Calculations on Cs$_3$Rb$_2$CuSb$_2$ (R$\bar{3}$m, rhombohedral) ([0001]–[11$\bar{2}$0] shear strain: +3%) with r²SCAN yield a frequency of the lowest Γ-point optical mode (negative values denote imaginary frequencies) of 32.00 cm^-1, an orientationally averaged electronic relative permittivity ε$_r$,∞ of 6.066 and a long-wavelength index of refraction (isotropic average) of 2.463.
Calculations on NaCl-type InTe (ε$_{biax}$ = -2.4% in the (111) plane) with GGA-PBEsol yield a density of states N(E) averaged over approximately E$_F$ ± 0.2 eV of 0.446 states/eV per atom, an average v$_F$ of 10.27 10⁵ m/s, an E(ε) − E(0) of 6.851 meV/atom and an average in-plane normal stress (+ tensile, − compressive) of -1.615 GPa.
With GGA-PBEsol, we obtain for Mg$_3$Hg$_2$ZnTe$_6$ (P3m1, trigonal) a frequency of the lowest Γ-point optical mode (negative values denote imaginary frequencies) of 16.22 cm^-1, an average κ$_L$ at 300 K of 1.796 W/(m K), a phonon thermal conductivity perpendicular to the c-axis at 300 K of 2.189 W/(m K) and a direction-averaged lattice contribution to the thermal conductivity at 300 K with every element isotopically pure of 1.820 W/(m K).
Calculations on Ba$_2$CaB$_2$O$_6$ (R$\bar{3}$m, rhombohedral) with GGA-PBEsol yield a static relative permittivity of 12.8.
Calculations on ordered LaAl$_{0.75}$Ga$_{0.25}$O$_3$ (P$\bar{1}$, triclinic) with r2SCAN+rVV10 yield a V/N of 11.0 Å3/atom.
With rVV10, we obtain for Sc$_3$AsS$_2$Se$_4$ (Cm, monoclinic) a bulk modulus K of 40 GPa.
Calculations on HfRh (Pm$\bar{3}$m, cubic) with GGA-PBEsol yield a theoretical band gap E$_g$ of 0.00 eV. In experiments on HfRh (phase not stated), the band gap is 0 eV (a metal, no gap).
Calculations on Ag2CdVTe4 (I-42m) (-0.5% uniaxial strain along [001]) with r²SCAN yield a net spin moment of 0.13 μ_B/atom.